Simulation summary

(101) surface of α-cristobalite SiO₂ with 4.9 Q³ silanols per nm², reaction O-H* + SnI4 → O-SnI3* + HI (first ligand exchange), periodic cell with a 1.63 nm² cross section | transition-state theory on rev-vdW-DF2//r2SCAN+rVV10 (remark: r2SCAN+rVV10 missed its lab check on barriers) | log10 of the reaction rate per free site (s⁻¹) from the gas phase at 1 Torr and 100 °C -7.1 | log10 of the reaction rate per free site (s⁻¹) from the gas phase at 1 Torr and 200 °C -5.9 | log10 of the reaction rate per free site (s⁻¹) from the gas phase at 1 Torr and 300 °C -5.1 | log10 of the reaction rate per free site (s⁻¹) from the gas phase at 1 Torr and 400 °C -4.5 | log10 of the rate constant (s⁻¹) for reaction from the adsorbed state at 100 °C -2.3 | log10 of the rate constant (s⁻¹) for reaction from the adsorbed state at 200 °C 0.6